{"formula": "GaAl3PAs3", "sg": "Amm2, #38", "xc": "PBE+D4", "remark": "doubtful: the pseudopotential, basis or grid may have caused an error", "highest zone-centre vibration of the computed cell [cm⁻¹]": 411.3}
{"formula": "ScRuP", "sg": "P-62m, #189", "xc": "WC", "remark": "doubtful: it includes the strain energy of another functional's geometry", "formation energy [eV per atom]": -1.3}
{"formula": "ordered Sn0.2Si0.8C", "sg": "R3m, #160", "case": "arsenic on the carbon site (site 4 of 5), on 1 of 15 sublattice sites", "xc": "PBE", "substitution energy [eV]": 2.5}
{"formula": "O1-NiO2", "sg": "P-3m1, #164", "case": "freestanding sheet, 4 layers thick", "xc": "HSEsol", "electron affinity [eV]": 7.1}
{"formula": "InGa2Al9N12", "sg": "P31m, #157", "xc": "PBEsol", "volume [Å³ per atom]": 11}
{"formula": "In4AlP3As2", "sg": "R3m, #160", "case": "(11-20) surface, film 4.1 angstroms in thickness", "xc": "PET-OMat-S (machine-learned potential)", "surface energy [J/m²]": 0.4}
{"formula": "BAl2P2As", "sg": "Imm2, #44", "case": "(100) surface, film 5.5 angstroms in thickness", "xc": "PBEsol", "surface energy [J/m²]": 1.0}
{"formula": "Sb4Se3Te3", "sg": "C2/m", "case": "(010) surface, 6.2 Å film", "xc": "PBEsol", "remark": "doubtful: the cell's symmetry or starting geometry may have kept it from a lower structure", "ionization potential [eV]": 4.8}